First-principles data

non-crystalline In-Zn oxide of metal composition In:Zn = 1:5, O atom (bonded to 2 In and 2 Zn at 1.98 to 2.23 Å), defect-free, melt-quenched sample 3
functional: HSE06 on r2SCAN geometries
remark: such values missed their lab check; a learned potential made the glass
¹⁷O NMR quadrupolar coupling parameter C_Q: 2.59 MHz

the reactant complex of the gas-phase protolysis HfF4 + HN(CH3)2 → Hf(N(CH3)2)F3 + HF, singlet
functional: ωB97X-D3(BJ)
distance between the H and F atoms that become bonded in the reaction: 2.85 angstrom
hydrogen-fluorine bond order from Mayer analysis for the bond that the reaction forms: 0.00

β-Si3N4(0001) with 6.0 nm⁻² surface Si–H species and 6.0 nm⁻² NH, recoil ejection of SiH from the surface, one trajectory at 0 K in a 1.50 nm² cell, SiH recoiling as a unit along the outward normal with 19.9 eV, with 3 Si-N bonds to the surface and Si 1.16 Å under the highest atom, departing fragment: kicked atoms with clinging ligands, less any broken away
functional: r2SCAN molecular dynamics
remark: may be off, as the trajectory didn't conserve energy well
rise of the departing fragment at a time of 225.44 fs: 3.51 angstrom
rise of the departing fragment at a time of 270.78 fs: 4.00 angstrom
rise of the departing fragment at a time of 409.26 fs: 4.50 angstrom

P-4m2 InAlP2 with 6.8×10²⁰ Be atoms/cm³ occupying 6.25% of the In positions, ordered alloy supercell, periodic charge-neutral doping, pristine r2SCAN lattice constants, SOC not included
functional: HSE06 on r2SCAN geometries
remark: not checked against measurements
doped-to-undoped band velocity ratio at the Fermi surface, corrected for supercell band folding: 1.02
spectral weight of the unfolded band at the Fermi surface: 97 %
relative Be weight in the band's Fermi-surface states: 0.7 %
projection of the pristine host band onto the atom the dopant replaces, at the Fermi surface: 1.1 %

the reaction Si2H6* → 2 SiH3* on Rh(111) precovered with 1.3 hfac per nm², 1.57 nm² cell, hfac: hexafluoroacetylacetonate
functional: r2SCAN+rVV10//rev-vdW-DF2
remark: not checked against measurements; it may split as it lands; the slab's lower magnetic state isn't used
reaction energy relative to isolated adsorbed species, without coadsorbate interactions: -5.39 eV

Ge, fluorine–silicon defect pair (F_i–Si_Ge), at the measured lattice, charge +1, C1 symmetry, local vibrational mode: the highest of 4, shared by the defect's Si and F
functional: DFT (r2SCAN)
fraction of the mode's kinetic energy localized on the defect's F atom: 0.65
fraction of the mode's kinetic energy localized on the defect's Si atom: 0.35
vibration angle of the defect's F atom from a ⟨111⟩ direction: 7 deg

NH3-promoted Si–N hydrolysis of the silicon nitride model cluster Si(OH)3-NHSi(OH)3 in water, 3 additional explicit water molecules, 1 M etchant, associative pathway, not the lowest path found
functional: r2SCAN-D4/SMD//B3LYP-D4
remark: this method missed its lab check; ωB97M-V's Si-N barriers are far below those from measured etch rates
activation free energy at 25 °C (largest rise from the reactants or any earlier minimum): 50.2 kJ mol⁻¹

amorphous SiO2 (4.1 OH/nm²), etch step (*O)2Si(OH)2 + HF(g) + NH3(g) → (*O)SiF(OH)2 + *OH + NH3(g) (HF breaking the Si-O back bond, with NH3 as the proton's relay), site with one Si atom initially bonded to four O atoms (1.60, 1.63, 1.64, 1.64 Å), 1.45 nm² surface cell
functional: rev-vdW-DF2//r2SCAN+rVV10
remark: r2SCAN+rVV10 missed its lab check on barriers; a higher saddle may lie on the way; one patch of a glass that a learned potential made; one site of one small amorphous model; the saddle covers only a later part of the step; the surface is metastable, as it has a lower form
activation energy Ea, referenced to the adsorbed state: 0.74 eV
transition-state energy vs. reactants at infinite separation: -1.07 eV

Si-H scission in the SiGe cluster model SiH(GeH3)2-H by H2O, assisted by NH3, in water, 3 additional explicit H₂O, etchant at 1 mol L⁻¹, associative reaction path
functional: LC-ωPBE-D3(BJ)/SMD//B3LYP-D4
remark: this method missed its lab check; no saddle was found, so a constrained structure stands in for it
ΔG‡(TS2) with respect to the separated reactants for Si–H bond scission at 25 °C: 102.6 kJ mol⁻¹

pristine Mo(110) slab, band of the antisymmetric deformation of CH3 bonded to three Mo (mixed with the umbrella of CH3 bonded to three Mo; the lower in wavenumber of 2 such; one mode per cell) at the reacting site after the step OMe* → O* + CH3* (earlier: OMe is adsorbed alone), A_cell = 1.1 nm²
functional: DFT-PBEsol
remark: not checked against measurements; the product may have lower forms
infrared band strength per cell for out-of-plane polarisation: 1.9 km/mol

monoclinic Ga2O3, substitutional zinc on the gallium site (Zn_Ga), Ga site with 4 O ligands, mean bond length 1.84 Å, net spin moment 2 μB when the charge is +1 and 1 μB when it is 0, metastable geometry at charge 0
functional: DFT (r2SCAN)
remark: one charge would lose its carrier to a band; this method missed its lab check
charge-state transition level (+/0) referenced to the VBM: -0.01 eV
charge-state transition level (+/0) under the CBM: 3.03 eV

low-density a-InGaZnO4 model with ρ = 5.53 g·cm⁻³, O atom (bonded to 1 In, 1 Ga and 2 Zn; 3.28 Å from the defect) at an O vacancy with one H 2.7 Å away (charge -1; as H on metal; the missing O was bonded to 2 In and 1 Zn; the metals nearest to the vacant site are Zn at 1.7 Å, In at 1.7 Å, In at 2.3 Å, Zn at 3.2 Å and In at 3.3 Å)
functional: LAK on r2SCAN geometries
remark: such values missed their lab check; a learned potential made the glass; metals trap two of the electrons, and in HSE06 such forms are almost never as stable as charge +1
¹⁷O NMR quadrupolar coupling parameter C_Q: 2.09 MHz